Simulation summary

compound, symmetry, case, functional, remark, calculated bandgap energy [eV]
Cs6OTe2, P-3m1, -, GW (G₀W₀@PBEsol), -, 2.69
molybdenum dinitride, P63/mmc, at 15 GPa, B3LYP, -, 2.16
Mg2NH, R-3m, -, evGW@r2SCAN, -, 2.66
copper tantalum antimonide (CuTa2Sb3), P-4m2, on the lattice of CuZr2Sb3, r²SCAN, -, 0.00
cadmium mercury selenide (Cd3HgSe4), R3m, on the lattice of Cd3HgS4, HSE06, -, 1.15
MgCdHg3O5, P1, -, r²SCAN, doubtful: two programs disagree under PBEsol, 0.97
palladium nickel phosphide (PdNiP), P-62m, -, HSE06, -, 0.00
Rb2Mg2H4ClF, I4/mmm, -, DD-RSH-CAM, -, 4.58
MgSeO4, I-4, +1.5% biaxial strain in the (001) plane, PBEsol, -, 4.18
calcium copper antimonide (CaCuSb), P63/mmc, on the lattice of CaCuAs, MS0, -, 0.00
platinum telluride (PtTe5), P2/m, +1.12% shear strain between [010] and [100], rMS-RPBEl, -, 0.00
calcium gold fluoride (CaAuF5), P-1, -, DD-RSH-CAM, -, 8.86